Calculated properties

## AuIrTi₄ in P4/mmm, (110) slab, 6.4 Å thin film
PET-OMAD-S (machine-learned potential) results
surface energy σ: 2.0 J m-2

## AuBaO₂ in R-3m
GGA-PBEsol results
elastic Debye temperature θ_D: 156.9 K

## TiZr₂GeO₈ in C222, neutral zirconium-site vacancy, 48-atom host supercell
DD-r2SCANH results
remark: doubtful
computed max. energy gap near E_F: 2.269 eV

## Ba2Au in Fd-3m
GGA-PBEsol results
lowest zone-center optical phonon frequency (negative if imaginary): 29.85 cm⁻¹

## ZnCd₃SSe₃ in Pm, neutral selenium-site vacancy (site 1 of 3), 32-atom host supercell
r²SCAN results
computed max. energy gap near E_F: 1.690 eV
computed ε(lowest unoccupied) − ε(highest occupied): 1.690 eV

## BaSiTe₃ in P-1
GGA-PBEsol results
remark: doubtful
hole effective mass (harmonic mean over directions): 0.396 m_e

## inverse spinel Al₅LiO₈, neutral oxygen-site vacancy (next to 3 Al and 1 Li), 56-atom host supercell
r²SCAN results
mean outward NN displacement Δr around the defect: -0.029 Å
maximum host-atom displacement: 0.150 Å

## AgCdAu₆Mn in Cm
SOGGA results
remark: doubtful: it includes the strain energy of another functional's geometry
E_f: -0.1 eV per atom

## Pd₉Sc₂Te in P4/mmm
rVV10 results
E_f: -0.6 eV per atom

## Cd₃Mg₃S₄Te₂ in P3m1, arsenic substituting for tellurium (next to 3 Cd and 1 Mg), 1 of 8 replaced
B3LYP results
remark: doubtful
computed max. energy gap near E_F: 0.517 eV
net spin magnetic moment per cell: 0.000 μ_B
highest spin moment of any atom: 0.000 μ_B

## NaCN₄H₃O in Pmma, nanosheet, 1 ML
LDA results
ionization potential (IP): 6.8 eV

## AgWSr₂O₆ in C2/m, neutral hydrogen interstitial defect, 30-atom host supercell
r²SCAN results
maximum host-atom displacement: 0.458 Å

## HfGa2 in Cmmm
r²SCAN results
cell length a: 3.945 Å
length of lattice vector b: 12.76 Å
lattice constant c: 4.091 Å
density: 10.26 g/cc
average distance from each atom to its closest neighbor: 2.738 Å
shortest interatomic contact: 2.686 Å

## CuYF₆ in R-3, zinc substituting for copper, 1 of 4 replaced
GGA-PBEsol results
substitutional energy: -1.1 eV

## Ag₃Mg₄Ge in R-3m, (11-20) slab, 11.6 Å thin film
r²SCAN results
average distance from each atom to its closest neighbor: 2.820 Å
separation of the film's two opposite outermost atomic planes: 9.498 Å
shortest interatomic contact: 2.764 Å

## LaZr2Ga2 in I4/mmm
HSEsol results
N(E) within ~0.4 eV of E_F: 0.910 states/eV per atom

## Nb₂Te₃ in P2₁/m, (010) slab, 8.9 Å thin film
GGA-PBEsol results
surface energy σ: 0.9 J m-2

## NiZr₃Hf₃Sb₂ in P31m, neutral zirconium on the hafnium site, 27-atom host supercell
MS-B86bl results
N(E) within ~0.4 eV of E_F: 0.727 states/eV per atom

## AuCo₈ in I4/mmm
EAM (force field) results
Voigt–Reuss–Hill shear modulus: 54.39 GPa
modulus of elasticity (Hill average): 147.8 GPa
elastic constant C11: 271.4 GPa
elastic constant C12: 95.86 GPa
elastic constant C13: 154.7 GPa
elastic constant C33: 209.3 GPa

## Zr₃Se₂Te₄ in P-3m1, tin substituting for zirconium (next to 6 Te), 1 of 12 replaced
LDA results
remark: doubtful: it includes the strain energy of another functional's geometry
substitutional energy: 3.2 eV

## Y₂CaTe₃ in P-3m1, selenium substituting for tellurium (next to 3 Ca and 3 Y), 1 of 27 replaced
HSE results
N(E) within ~0.4 eV of E_F: 0.324 states/eV per atom

## half-Heusler RhHfAs in F-43m, (110) slab, 12.7 Å thin film
HSE results
computed band gap: 0.4 eV

## Sn₂Ca₂AsP, thin film exposing the (110) face, thickness ≈ 12 Å, Y substituted for the outermost Ca
HSE results
computed band gap: 0.0 eV

## AlAg₂BaSe₄ in I222
HSE results
N(E) within ~0.4 eV of E_F: 0.261 states/eV per atom

## Ti₅Sb in Cmmm
r²SCAN results
cell length a: 4.039 Å
length of lattice vector b: 13.18 Å
lattice constant c: 3.988 Å
density: 5.651 g/cc
average distance from each atom to its closest neighbor: 2.838 Å
shortest interatomic contact: 2.838 Å

## FeWBaP₂ in I-4m2, (100) slab, 3.8 Å thin film
vdW-DF2 results
highest spin moment of any atom: 1.966 μ_B

## Ga₂Ir₂ScMg in P-3m1, (11-20) slab, 8.7 Å thin film
GGA-PBEsol results
surface energy σ: 1.7 J m-2

## L21 AlFeCo₂, ruthenium substituting for cobalt, 12.5% Ru substitution
SCAN+rVV10 results
N(E) within ~0.4 eV of E_F: 0.380 states/eV per atom
spin polarization around the Fermi energy: 10.18 %
net spin magnetic moment per cell: 19.03 μ_B
highest spin moment of any atom: 2.909 μ_B

## Ba2In6Sn in P-3m1, (10-10) surface, 11.7 Å film
HSE results
remark: doubtful
N(E) within ~0.2 eV of E_F: 0.440 states/eV per atom

## Ga₂Ti₆P in P-62m, manganese substituting for titanium (12-fold site), 1 of 18 replaced
r2SCAN+rVV10 results
N(E) within ~0.4 eV of E_F: 0.733 states/eV per atom

## Al₂Pd in Fm-3m, silver substituting for palladium, 1 of 8 replaced
AM05 results
remark: doubtful: it includes the strain energy of another functional's geometry
substitutional energy: 1.6 eV

## Al₁₆Rh₇Ti₆ in Fm-3m, neutral aluminum-site vacancy (9-fold site), 29-atom cell, chemical potentials of the pure elements
HSE results
remark: doubtful: it includes the strain energy of another functional's geometry
formation energy E_f: 3.0 eV